First-principles data

Crystal  Space group  Theory  Result
SrCaCu  Fmmm  GGA-PBE  mass density 3.29 g/cm³; formation energy with respect to competing phases 84 meV per atom; cohesive energy 2.37 eV atom⁻¹; density of states at the Fermi level 0.81 per eV per atom
hexagonal KMnH3  P63/mmc, hexagonal  HSE06 hybrid DFT  V/N 15.5 Å³ per atom
Lu2CuTiO6  P21/c  r2SCAN+U  mass density 8.34 g/cm³; formation energy with respect to competing phases 29 meV per atom
Cu2HfZrSe4  Fmm2  r2SCAN meta-GGA  mass density 6.16 g/cm³; formation energy with respect to competing phases 487 meV per atom; cohesive energy 4.43 eV atom⁻¹; density of states at the Fermi level 0.47 per eV per atom